Calculated properties

Compound	Space group	System	Method	Remark	top zone-centre optical mode [cm⁻¹]
rhombohedral NaGdSe2	R-3m, #166	biaxial ε_∥ = -0.8%, (0001) plane	PBEsol0	without LO-TO splitting	194